Task: estimate the PET-MAD-S 1.6+D3(BJ) (machine-learned potential) result for Zn3Mg5Se6Te2 (space group P1, #1) (P1 ordering, 50% unlike pairs).
Answer: energy per atom referenced to the P1-ordered phase with 58% unlike pairs 12.93 meV per atom